First-principles data

r2SCAN gives CdGa<sub>2</sub>O<sub>4</sub> (space group P-42m, #111) a m<sub>e</sub>* of 0.27 m_0.
PBEsol gives SrCaZnAs<sub>2</sub> (space group Cmc2<sub>1</sub>, #36) a m<sub>e</sub>* of 0.29 m_0.
PBEsol predicts that Sr<sub>2</sub>PbS<sub>3</sub> (space group P-3m1, #164) has a m<sub>e</sub>* of 0.31 m_0.
r2SCAN predicts that ZnGeAsSb (space group Cc, #9) has a m<sub>e</sub>* of 0.02 m_0.